formula; symmetry; case; theory; remark; result; expt.
Ni4SiP; Pmn2_1; -; r²SCAN; -; volume 11.0 Å³ per atom; -
Si: silicon with 3 P added and 4 Si removed, in charge state +1, structure 10b690; -; -; our DFT code (PBEsol); -; energy from the start -1.49 eV; -
thallium magnesium chloride (TlMgCl3); P6_3/mmc; -; r2SCAN+rVV10; -; net magnetic moment 0.00 μB per atom; -
ScCsF3; R-3m; -; r2SCAN+rVV10; -; formation energy -3.40 eV per atom; -
tin selenohypodiphosphate (Sn2P2Se6); P2_1/c; -; HSE; -; calculated band gap 1.71 eV; band gap = 1.73 eV (single crystal)
impurity atom of calcium in the GaN lattice; -; -; HSE06 with charge correction, and PBE+U band edges corrected to HSE06; -; level above the valence edge 0.7642 eV; -
PbSb2O6; P-31m; (11-20) surface; r2SCAN+rVV10; -; "semilocal ionisation energy 6.89 eV; semilocal electron affinity 4.24 eV"; -
Cu2SiO3; Cmc2_1; -; HSE; -; calculated least direct gap 2.97 eV; -
ZrPbLi2F8; I-4; -; DD-RSH-CAM with spin-orbit coupling; -; calculated excess of the least direct gap over the band gap by DD-RSH-CAM 0.01 eV; -
NaGe2N3; Imm2; -; r²SCAN; -; volume 12.2 Å³ per atom; -
Ba4Bi2Te; I-42d; -; HSE; -; calculated band gap 1.45 eV; -
Be4P6N12Se; I-43m; -; r²SCAN; -; "shear modulus 113 GPa; Young's modulus 277 GPa"; -
Th4CuAl7H; P3m1; no spin; r²SCAN; -; volume 21.4 Å³ per atom; -
MgHgO2; R-3m; -; G0W0 from r2SCAN, before the exciton; -; calculated band gap by G0W0, before the exciton 3.50 eV; -
Ca2SmNi2; C2/m; (001) surface; RPBE; on (001), nearest to Ca; barrier to splitting gaseous N2 in RPBE 0.02 eV; -
10 µm of 3C-AlN, doped to 2e15 cm⁻³; -; -; PBE electron-phonon scattering with PBE bands corrected to HSE06, in an energy-diffusion equation; -; electrons' drift velocity at breakdown 0.890 10⁷ cm/s; -
SrRb2Cl4; C2; -; r²SCAN; -; formation energy -2.48 eV per atom; -
CoSrN; Cmcm; -; r2SCAN+rVV10; -; net magnetic moment 0.00 μB per atom; -
WS2 incorporating 20% MoS2 and 10^16.8 niobium atoms per cm³, grown at 800 °C with anion share 0.6 under a hydrogen pressure of 10^−4 bar and subsequently heat-treated at 675 °C; -; -; VASP (PBEsol with hybrid band edges); hydrogen from H2 or its compound with the anion, whichever gives it the lower chemical potential; "log10 of the holes per cm³ 16.21; supersaturation -1.31 eV"; -
Cu: the Cu(111) surface with 1 Cl, 2 Cu and 1 S added, structure de6ef3; -; -; r²SCAN; -; energy from the start -0.70 eV; -
Pd2YLi; Fm-3m; -; r²SCAN; -; volume 18.1 Å³ per atom; -
Be3Te2I2; I-42d; -; r2SCAN+rVV10; -; net magnetic moment 0.00 μB per atom; -
WS2 with a MoS2 content of 25% and niobium doping of 10^20.5 cm⁻³, for a growth temperature of 1100 °C and an anion share of 0.85; -; -; HSE06 with charged-cell correction; -; acceptor level 0.175 eV; -
ScMgAu2; Fm-3m; (111) surface; r2SCAN+rVV10; -; surface energy 1.44 J/m²; -